First-principles data

formula	space group	functional	result
Y$_{2}$Ir$_{3}$PdSi$_{4}$	P-4m2	DFT (r2SCAN)	unscreened plasma energy of free electrons 4.07 eV; least unscreened plasma energy over polarisations 2.29 eV; lowest plasmon 19.24 eV; plasmonic quality −ε1/ε2 at 633 nm 0.46; sunlight absorbed by an opaque piece 41 %; daylight through a 10 nm film 34 %
Ba2Pt4Zn3Ga	P-4m2	DFT (r2SCAN)	absorption of a small sphere in water (400 to 700 nm) 22 μm²/μm³; absorption of a small sphere in water (700 to 1350 nm) 5.3 μm²/μm³
LaSc$_{2}$ZrO	P4/mmm	DFT (r2SCAN)	interband ε2 (0.5 eV) 86; interband ε2 (0.75 eV) 46; interband ε2 (1 eV) 35; interband ε2 (1.25 eV) 27; interband ε2 (1.5 eV) 22; interband ε2 (2 eV) 19
Na2SrP4O12	P4/nbm	DFT (r2SCAN)	bulk modulus 62 GPa
HfPt6Zn	P4/mmm	DFT (r2SCAN)	electrons per atom (filled shells, Hf 5d) 3.0; band centre from the Fermi level (filled shells, Hf 5d) -3.75 eV; electrons per atom (filled shells, Pt 5d) 9.0; band centre from the Fermi level (filled shells, Pt 5d) -3.45 eV; electrons per atom (filled shells, Zn 3d) 10; band centre from the Fermi level (filled shells, Zn 3d) -7.08 eV
KTl2NpCl8	P2/m	r2SCAN+rVV10	states at Fermi level with spin-orbit coupling 0.10 per eV per atom
C$_{12}$H$_{8}$Cl$_{2}$FeN$_{4}$	P2$_{1}$/c	r2SCAN+rVV10 shifted to the HSE06 gap	calculated onset above band gap 0.00 eV; onset of direct absorption at 10 per μm 2.33 eV; direct absorption at 589 nm 0.00 per μm; efficiency of an ideal solar cell 0.5 μm thick by direct absorption 16.2 %
Rb8O5	C2/m	r2SCAN+rVV10	states at the Fermi level 0.63 per eV per atom
Zr$_{3}$Cu$_{4}$Si$_{6}$	I4/mmm	DFT (r2SCAN)	permittivity at 633 nm (ε1) 0.33; permittivity at 633 nm (ε2) 24
RbKCu$_{4}$P$_{2}$	I-4m2	r2SCAN+rVV10	electron mass (in the ab plane) 0.16 m_e; electron mass (along c) 8.9 m_e
KNaBr$_{2}$	R-3m	r2SCAN+rVV10	nearest neighbours (Na–Br) 3.00 Å; nearest neighbours (K–Br) 3.23 Å
Sn$_{4}$SiAs$_{6}$	Cc	r2SCAN+rVV10	volume 26.4 Å³/atom
CuAgAu$_{4}$	C2/m	DFT (r2SCAN)	volume 16.6 Å³/atom
FrCuCoS$_{2}$	I-4m2	DFT (r2SCAN)	formation energy -0.72 eV/atom
CaMg$_{3}$Ge$_{2}$	C2/m	DFT (r2SCAN)	interband ε2 (0.5 eV) 18; interband ε2 (0.75 eV) 21; interband ε2 (1 eV) 14; interband ε2 (1.25 eV) 15; interband ε2 (1.5 eV) 23; interband ε2 (2 eV) 25
LaFe$_{9}$Si$_{4}$	I4/mcm	DFT (r2SCAN)	elastic constant (C11) 188 GPa; elastic constant (C12) 75.5 GPa; elastic constant (C13) 73.5 GPa; elastic constant (C33) 220 GPa; elastic constant (C44) 60.7 GPa; elastic constant (C66) 74.7 GPa